zircon-type scandium phosphate (space group I4_1/amd), (110) slab, 4.7 Å thick film
functional: GGA-PBEsol
average nearest-neighbour interatomic distance: 1.643 Å
z_max − z_min of the slab's atomic positions: 4.171 Å
shortest interatomic distance: 1.538 Å

orthorhombic Co1 Rh1 (space group Amm2), (010) slab, 7.4 Å thick film
functional: GGA-PBEsol
average nearest-neighbour interatomic distance: 2.435 Å
z_max − z_min of the slab's atomic positions: 5.559 Å
shortest interatomic distance: 2.355 Å

gallium phosphide, (110) slab, 7.8 Å thick film
functional: GGA-PBE
average nearest-neighbour interatomic distance: 2.359 Å
z_max − z_min of the slab's atomic positions: 6.282 Å
shortest interatomic distance: 2.347 Å

rutile titanium dioxide, (100) slab, 11.6 Å thick film
functional: GGA-PBE
average nearest-neighbour interatomic distance: 1.889 Å
z_max − z_min of the slab's atomic positions: 11.22 Å
shortest interatomic distance: 1.850 Å

tetragonal lithium nickel oxide (space group I4_1/amd), (001) slab, 4.2 Å thick film
functional: GGA-PBE
average nearest-neighbour interatomic distance: 1.952 Å
z_max − z_min of the slab's atomic positions: 2.573 Å
shortest interatomic distance: 1.894 Å

dhcp aluminum (space group P6_3/mmc), (0001) slab, 16.5 Å thick film
functional: r²SCAN
average nearest-neighbour interatomic distance: 2.808 Å
z_max − z_min of the slab's atomic positions: 14.10 Å
shortest interatomic distance: 2.808 Å

V2AlC MAX phase (space group P63/mmc), (10-10) surface, 7.6 Å film
functional: GGA-PBE
average nearest-neighbour interatomic distance: 2.158 Å
z_max − z_min of the slab's atomic positions: 6.798 Å
shortest interatomic distance: 1.961 Å

Hf5C2N3 (space group R-3m), (100) surface, 5.6 Å film
functional: GGA-PBE
average nearest-neighbour interatomic distance: 2.072 Å
z_max − z_min of the slab's atomic positions: 4.638 Å
shortest interatomic distance: 2.013 Å

orthorhombic Nb1 Si4 W1 (space group Cmmm), (100) slab, 6.8 Å thick film
functional: GGA-PBEsol
average nearest-neighbour interatomic distance: 2.566 Å
z_max − z_min of the slab's atomic positions: 4.699 Å
shortest interatomic distance: 2.496 Å

monoclinic Mo2 S1 Se2 Te1 (space group P2_1/m), ultrathin sheet, 1 layer thick
functional: r²SCAN+D3(BJ)
average nearest-neighbour interatomic distance: 2.494 Å
vertical distance between the top and bottom atoms: 3.589 Å
a: 3.327 Å
lattice constant b: 5.735 Å

ScHf3, (0001) film, about 10 Å thick, with Ta for the outermost Hf
functional: GGA-PBE
average nearest-neighbour interatomic distance: 2.886 Å
vertical distance between the top and bottom atoms: 8.185 Å
nearest-neighbor distance between a substituted site and the rest of the film: 2.856 Å

orthorhombic Mo1 Te4 W1 (space group Pmmn), ultrathin sheet, 1 layer thick
functional: rev-vdW-DF2
average nearest-neighbour interatomic distance: 2.730 Å
vertical distance between the top and bottom atoms: 3.635 Å
a: 3.532 Å
lattice constant b: 6.118 Å

anticotunnite rubidium sulfide, (010) slab, 5.0 Å thick film
functional: GGA-PBEsol
average nearest-neighbour interatomic distance: 3.122 Å
z_max − z_min of the slab's atomic positions: 2.900 Å
shortest interatomic distance: 3.121 Å

orthorhombic Ge2 Ni1 Pd1 (space group Pmn2_1), (100) slab, 7.1 Å thick film
functional: GGA-PBE
average nearest-neighbour interatomic distance: 2.390 Å
z_max − z_min of the slab's atomic positions: 5.174 Å
shortest interatomic distance: 2.310 Å

monoclinic Cd1 I4 Pb1 (space group P2/m), ultrathin sheet, layer count 2
functional: PBE+D3(BJ)
average nearest-neighbour interatomic distance: 3.060 Å
vertical distance between the top and bottom atoms: 10.62 Å
average spacing between neighboring layers: 6.910 Å

Ga2AlAs3 (space group Cm), (010) surface, 18.1 Å film
functional: GGA-PBEsol
average nearest-neighbour interatomic distance: 2.453 Å
z_max − z_min of the slab's atomic positions: 16.59 Å
shortest interatomic distance: 2.428 Å

trigonal Cd1 Mg1 O3 Zn1 (space group P3m1), (11-20) slab, 5.0 Å thick film
functional: GGA-PBE
average nearest-neighbour interatomic distance: 1.951 Å
z_max − z_min of the slab's atomic positions: 3.687 Å
shortest interatomic distance: 1.867 Å

Nb2AsP (space group Imm2), (010) surface, 3.4 Å film
functional: GGA-PBE
average nearest-neighbour interatomic distance: 2.450 Å
z_max − z_min of the slab's atomic positions: 4.823 Å
shortest interatomic distance: 2.412 Å

tetragonal In2 Ni1 (space group I4/mcm), (101) slab, 10.5 Å thick film
functional: GGA-PBE
average nearest-neighbour interatomic distance: 2.649 Å
z_max − z_min of the slab's atomic positions: 9.191 Å
shortest interatomic distance: 2.584 Å

LiB2C4 (space group Amm2), (010) surface, 7.9 Å film
functional: GGA-PBEsol
average nearest-neighbour interatomic distance: 1.554 Å
z_max − z_min of the slab's atomic positions: 6.306 Å
shortest interatomic distance: 1.396 Å

monoclinic Ge1 Pt2 Si1 (space group P2_1/m), (010) slab, 7.4 Å thick film
functional: GGA-PBE
average nearest-neighbour interatomic distance: 2.421 Å
z_max − z_min of the slab's atomic positions: 5.928 Å
shortest interatomic distance: 2.374 Å

Cr2 Ge1 Sn1 Te6, ultrathin sheet
functional: GGA-PBEsol
average nearest-neighbour interatomic distance: 2.656 Å
vertical distance between the top and bottom atoms: 3.409 Å
a: 6.864 Å
mean interatomic distance between germanium and its 4 nearest neighbouring atoms: 2.598 Å
mean interatomic distance between tin and its 4 nearest neighbouring atoms: 2.720 Å

MnPtAs (space group F-43m), (110) surface, 4.2 Å film
functional: GGA-PBEsol
average nearest-neighbour interatomic distance: 2.488 Å
z_max − z_min of the slab's atomic positions: 2.128 Å
shortest interatomic distance: 2.481 Å

cubic nickel disilicide (space group Fm-3m), (111) slab, 9.3 Å thick film
functional: GGA-PBEsol
average nearest-neighbour interatomic distance: 2.307 Å
z_max − z_min of the slab's atomic positions: 7.539 Å
shortest interatomic distance: 2.295 Å